| Formula | Symmetry | experiment | Theory | Remark | Result |
|---|---|---|---|---|---|
| GdMg<sub>8</sub>Cu | C2/m | - | DFT (r2SCAN) | the magnetic order is undecided | net magnetic moment μ 0.78 Bohr magnetons per atom |
| Al(SO4)F | P212121 | - | hybrid DFT (HSE06) | - | calculated lowest direct bandgap 8.51 eV; mass density 2.90 g/cm3; energy relative to competing phases 9 meV atom⁻¹ |
| PtBr<sub>2</sub> | P2<sub>1</sub>/c | - | r2SCAN+rVV10 | - | net magnetic moment μ 0.00 Bohr magnetons per atom |
| NaCoGeO<sub>4</sub> | Imma | - | DFT (r2SCAN) | - | net magnetic moment μ 0.00 Bohr magnetons per atom |
| RbCoO<sub>2</sub> | P2<sub>1</sub>/c | - | r2SCAN linear response | - | θ<sub>CW</sub> (linear response) -627 K |
| BaV<sub>2</sub>O<sub>5</sub>F | P1 | - | r2SCAN+U | - | volume 15.4 Å³ per atom |
| Be<sub>4</sub>SeF<sub>6</sub> | F-43m | - | r2SCAN+rVV10 | - | E<sub>form</sub> -2.94 eV atom⁻¹ |
| TiIrP | F-43m | - | hybrid DFT (HSE06) | - | calculated lowest direct bandgap 2.16 eV |
| AcRhP | P6<sub>3</sub>/mmc | - | r2SCAN+rVV10 | - | mass density 9.11 g/cm3; cohesive energy per atom 5.70 eV atom⁻¹; electronic density of states at the Fermi level N(E<sub>F</sub>) 0.689 per eV per atom |
| TlMnWCl<sub>6</sub> | P-6 | - | r2SCAN+U | - | maximum local magnetic moment 4.48 μ_B; saturation magnetisation μ_0M_s 0.00 T; energy change from FM to the most stable non-FM ordering -178 meV per magnetic atom |
| Mg<sub>4</sub>Co<sub>2</sub>GeO<sub>8</sub> | P3m1 | - | a test of r2SCAN+U's magnetic order (no splitting calculated) | - | mean altermagnetic spin-splitting energy calculated with the HSE06 hybrid functional 0.000 eV |
| Ba(OH)<sub>2</sub>·H<sub>2</sub>O | Pmn2<sub>1</sub> | Ba(OH)2(H2O) (phase not stated): density = 3.743 g/cm³ (298 K) | r2SCAN+rVV10 | - | mass density 3.98 g/cm3; energy relative to competing phases 37 meV atom⁻¹; cohesive energy per atom 4.14 eV atom⁻¹ |